Formula, Symmetry, Case, lab value, Method, Calculated band gap [eV]
LuScAl2O6, Imm2, -, -, mBJ, 5.08
zinc-blende CuCl, F-43m, -1% uniaxial strain along [001], "unstrained CuCl (sphalerite, F-43m): band gap = 3.4 eV (4.2 K, direct)", PBEsol, 0.54